Calculated properties

Crystal  Symmetry  System  Method  Remark  net magnetic moment of the simulation cell (spin only) [μ_B]  Largest local magnetic moment (spin contribution) [μ_B]
BN  Cmc21  neutral B interstitial, under +1.6% of biaxial strain in the (11-20) plane, 32-atom cell  LAK  -  1  0.419
α-TiCl3  -  Cd incorporated on the Ti sublattice, 12.5% Cd substitution  PBE+D3(BJ)  -  6  0.755
Ge  No. 164  neutral vacancy, 36-atom host supercell  WC  -  0.001  0.000
ordered Mo0.5W0.5O3  No. 99  neutral O vacancy (next to 1 W), 32-atom host supercell  PBE  doubtful: the moment doesn't fit the electron count, so bands are partly filled on this k-mesh  0.560  0.118